Simulation summary

MgSi2O5 [Cmcm] | rigid-ion Morse (force field) (remark: doubtful: it relaxed to a cell whose proportions differ from the given one's by over 8%; without LO-TO splitting) | highest phonon wavenumber at q = 0 (without LO–TO splitting): 924 cm^-1
monoclinic Cl4 In1 O1 Os1 [C2/m] | HSE06 hybrid DFT | density of states N(E) averaged over approximately E_F ± 0.2 eV: 0.251 states/eV per atom
tetragonal Ta3 W2 [I4/mmm] | r2SCAN meta-GGA | density of states N(E) averaged over approximately E_F ± 0.2 eV: 0.851 states/eV per atom
hexagonal Ge1 Nb1 Ti1 [P-62m] | HSE06 hybrid DFT (remark: doubtful: it includes the strain energy of another functional's geometry) | E_form: -0.67 eV/atom